Within ωB97M-V, the gas-phase reaction Sc(NEtMe)3 + H2O → Sc(NEtMe)2(OH) + HNEtMe (remark: not checked against measurements; the saddle lies below the separated products; the reactants first form a complex; the barrier from the reactants' complex may be much higher) is found to have a one-step enthalpic barrier at 298 K, measured from the isolated reactants of -89.3 kJ mol⁻¹, a Δ‡G (one step, 298 K, 1 bar, from separated reactants) of -43 kJ mol⁻¹, a Δ‡G (one step, 500 K, 1 bar, from separated reactants) of -11 kJ mol⁻¹, a Δ‡G (one step, 700 K, 1 bar, from separated reactants) of 22 kJ mol⁻¹ and an activation entropy ΔS‡ at 298 K and 1 bar, elementary step, referenced to the isolated reactants of -155 J/(mol K).
the gas-phase abstraction Ni(tmeda)Cl2 + OH → Ni(CH3N(CH3)CH2CHN(CH3)CH3)Cl2 + H2O (tmeda: tetramethylethylenediamine) was studied in r2SCAN-D4//ωB97X-D3(BJ) (remark: the same calculation in ωB97M-V missed its lab check on activation energies; spin-contaminated), where its enthalpic barrier at 298 K from infinitely separated reactants along the doublet reaction path equals -38.9 kJ mol⁻¹.